DFT results

* O–H bond scission in adsorbed OH on Mo(110) with an O precoverage of 8.0 × 10^14 cm⁻², simulation cell of 1.12 nm² in the surface plane: harmonic transition-state theory on RPBE//rev-vdW-DF2 (remark: the layer rearranges into a higher form than its reference, and a lower one may exist) log10 of the forward rate constant in s⁻¹ (200 °C) 1.9, log10 of the forward rate constant in s⁻¹ (300 °C) 3.9, log10 of the forward rate constant in s⁻¹ (400 °C) 5.3, log10 of the backward rate constant in s⁻¹ (300 °C, per site at unit coverages) -1.6